Simulation summary

Task: estimate the rVV10 result for Sn substituting for Sb in SbSeCl (R-3m) (1 in 8).
Answer: substitutional energy -0.09 eV